crystal; symmetry; system; method; result; experiment
BaCuSb2; P4/nmm; (103) surface; r2SCAN+rVV10; specific surface energy 0.63 J m-2; -
Ag2HgGeTeSe3; Cm, #8; -; the study of doping limits (r2SCAN+rVV10, against HSE06's band edges); "n-type doping limit below the CBM -0.114 eV; p-type doping limit relative to the valence band maximum 0.14 eV"; -
TlAgS; Pnma, #62; -; HSE06; net magnetic moment μ 0.00 μB per atom; -
Mg2RhZn3; R-3m, #166; -; r2SCAN; "crystal density 6.15 g cm⁻³; E_hull (compound itself excluded from the hull) -69 meV/atom; cohesive energy per atom 2.61 eV atom⁻¹; electronic DOS g(E_F) 0.38 per eV per atom"; -
YBO3; Cmcm; -; r2SCAN; "depth of the hole polaron level 2.09 eV; self-trapping energy E_ST of a hole 0.64 eV; depth of the self-trapped hole level on O 2.09 eV"; -
tetragonal yttrium pyrogermanate; -; carriers: electrons; HSE06 with spin-orbit coupling where it matters, over all directions; electron band mass 0.47 m_0; -
Ag3Zr2F14; P-1; -; r2SCAN; bulk modulus K 37 GPa; -
Cs6CaTe4; P63mc; -; r2SCAN+rVV10; "flatness of the equilibrium crystal shape 1; average surface energy γ_avg of the Wulff particle 0.25 J m-2; ΔE_f (5 nm particle) -1.280 eV atom⁻¹"; -
AgSbSe; Pnma; -; r2SCAN+rVV10; "G 9 GPa; Young's modulus (Y) 24 GPa"; -
Magnéli phase V7O13(103) slab; -; -; r2SCAN; specific surface energy 0.77 J m-2; -
Bi2SbSe3; P-3m1; -; r2SCAN+D4; net magnetic moment μ 0.00 μB per atom; -
MgSb2O4; P42/mbc, #135; -; HSE06; "calculated smallest valence-to-conduction band separation at the same k-point 3.42 eV; calculated SOC-corrected band gap 3.40 eV"; -
NiRh3; I4/mmm, #139; -; PBEsol; ΔE_f 0.03 eV atom⁻¹; -
MoTe6O6F30; P-1; -; r2SCAN+rVV10; "crystal density 4.44 g cm⁻³; E_hull (compound itself excluded from the hull) 15 meV/atom; cohesive energy per atom 3.59 eV atom⁻¹"; -
Bi6MoO12; P1, #1; -; HSE06; ΔE_f -1.28 eV atom⁻¹; -
Ta3Ru3Pt2(111) slab; Pmmm, #47; -; r2SCAN; specific surface energy 2.64 J m-2; -
HfSe; P-6m2; -; r2SCAN+rVV10; net magnetic moment μ 0.00 μB per atom; -
RbFeF3; Cmmm, #65; -; r2SCAN+U; "largest local moment 3.49 Bohr magnetons; magnetization 0.00 T; energetic preference for ferromagnetism over the lowest-lying alternative ordering -37 meV per magnetic atom"; "RbFeF3 (Pm-3m): ordered moment = 4.6 μB (for Fe); RbFeF3 (phase not stated): saturation moment per atom = 0.103 μB (1.46 K, weak spontaneous moment)"
BaYCuTe3; Cmcm; -; r2SCAN; electronic contribution to the dielectric constant from r2SCAN 8.12; -
Pb8ZrTi7O32; Fmm2, #42; -; HSE06; "calculated SOC-corrected band gap 2.65 eV; crystal density 7.40 g cm⁻³; E_hull (compound itself excluded from the hull) 90 meV/atom"; -
florenskyite (TiFeP); -; -; r2SCAN; mean atomic volume 12.6 Å³/atom; -
Mn24HfSi7O32F16; Cm, #8; -; r2SCAN+U; "crystal density 4.26 g cm⁻³; E_hull (compound itself excluded from the hull) 21 meV/atom"; -
MoSb2Se; P21/c, #14; -; r2SCAN; ΔE_f -0.31 eV atom⁻¹; -
La6Ir2Ag; P-31m; -; r2SCAN; net magnetic moment μ 0.00 μB per atom; -
Pb6GeO8; P63mc, #186; -; DD-RSH-CAM with spin-orbit coupling; calculated lowest direct band-to-band transition energy minus band gap in DD-RSH-CAM 0.00 eV; -
TaIrSi(111) slab; Pnma, #62; -; r2SCAN; specific surface energy 2.65 J m-2; -
Mg24Zn7TiTe32; P-43m, #215; -; r2SCAN+rVV10; calculated band gap 1.02 eV; -
InGe6Se8; R-3, #148; -; r2SCAN+rVV10; bulk modulus K 29 GPa; -
Cu2ZnSiTeS3(20-1) slab; P1, #1; -; r2SCAN+rVV10; "ionization energy (IE) calculated with a semilocal XC functional 5.44 eV; EA (semi-local DFT) 3.81 eV"; -
Pd4Cu5Al; P-1, #2; -; r2SCAN+rVV10; mean atomic volume 12.9 Å³/atom; -
Al15BC8S8; C2, #5; -; r2SCANh; calculated band gap 2.58 eV; -
Sr5Rh14B10(115) slab; Fmmm, #69; -; the study of adsorption in HSE06+D4 (starting from r2SCAN's structures); HSE06-D4 adsorption energy of CO -2.30 eV; -